Calculated properties

ordered Sr0.5Ca1.5Si (space group #26) / r2SCAN meta-GGA / B/G: 1.60 / longitudinal sound velocity v_L: 5.28 km s⁻¹ / S-wave velocity V_S: 3.08 km s⁻¹ / mean sound speed: 3.42 km s⁻¹ / T_Debye: 331 K / κ_ph,min: 0.68 W m⁻¹ K⁻¹